Task: estimate the DD-RSH-CAM result for iridium on the scandium site in bixbyite Sc2O3 (Wyckoff 8a site, 6-fold coordinated by O, mean neighbour distance 2.12 Å).
Answer: distance from the Ir atom to its nearest neighbour, O (charge 0) 2.09 Å, displacement of the Ir atom from the lattice site (charge 0) 0.01 Å, distance from the Ir atom to its nearest neighbour, O (charge -1) 2.13 Å, displacement of the Ir atom from the lattice site (charge -1) 0.00 Å, distance from the Ir atom to its nearest neighbour, O (charge -3) 1.98 Å and displacement of the Ir atom from the lattice site (charge -3) 1.18 Å